Calculated properties

We ran r2SCAN+rVV10 on S/CoSi2(111) (Si-Co-Si trilayer termination) at 12.8 S nm⁻², from the clean surface (1.10 nm² surface cell) (remark: a rebuilt layer, which a real surface needn't reach) and found that its E_vac − E_F is 5.54 eV and its change in work function from the unmodified surface is 0.21 eV. We ran RPBE on rescaled r2SCAN geometries on a free-standing (001) slab, 0.7 nm thick, of Pt2Si (space group I4/mmm, No. 139) (5-layer slab, Si-terminated on both sides) (remark: this method missed its lab check on elements' work functions) and found that its electron work function is 4.86 eV. We ran RPBE on rescaled r2SCAN geometries on a free-standing 0.23 nm thick (112) film of Al3Hf (space group I4/mmm) (D022 structure, 1 atomic layer) (remark: this method missed its lab check on elements' work functions; the relaxation wasn't fully converged) and found that its electron work function is 3.98 eV. We ran r2SCAN+rVV10 on the Au(100) surface carrying 8.9 adsorbed hydrogen atoms per nm², with no termination before adsorption (1.34 nm² surface cell) (remark: this method missed its lab check on level shifts) and found that its E_vac − E_F is 5.19 eV and its change in work function from the unmodified surface is 0.06 eV. We ran PBEsol on rescaled r2SCAN geometries on a free-standing 1.36 nm diameter [010] nanowire of TiSi (space group Pnma) (36 atoms per repeat, as Ti18Si18) (remark: this method missed its lab check on elements' work functions) and found that its electron work function is 3.98 eV. When a free-standing (111) slab, 1.13 nm thick, of Pt (space group Fm-3m, No. 225) (5-atomic-layer slab, ordered H adsorption on the top side at a coverage of 7.5 × 10¹⁴ atoms/cm²) is calculated with DFT-PBEsol (remark: this method missed its lab check on elements' work functions), the work function Φ averaged over both faces is 5.72 eV. When a freestanding nanowire (growth direction [2-1-10], diameter 0.49 nm) of Pd2Al3 (space group P-3m1, No. 164) (5-atom Al3Pd2 repeat unit) is calculated with RPBE on rescaled r2SCAN geometries (remark: this method missed its lab check on elements' work functions; partly reconstructed from the ideal cut), the electron work function is 3.84 eV. When a free-standing 0.85 nm diameter [2-1-10] nanowire of Al3Ir (space group P63/mmc) (16 atoms per repeat, as Al12Ir4) is calculated with RPBE on rescaled r2SCAN geometries (remark: this method missed its lab check on elements' work functions; partly reconstructed from the ideal cut), the electron work function is 3.95 eV.